Calculated properties

| formula | space group | case | functional | remark | Bader charge [e] | shortest aluminum-ruthenium distance [Å] | local magnetic moment [Bohr magnetons] |
|---|---|---|---|---|---|---|---|
| RuAl (ruthenium monoaluminide) | Pm-3m, No. 221 | (111)-oriented surface, 15.5 Å thick slab, stepped cleavage, 4.22 × 7.30 Å surface cell, Al atom 0.60 Å below the topmost atom | DFT-r2SCAN | r2SCAN probably overstates the clean faces' magnetism | 1.50 | 2.488 | 0.02 |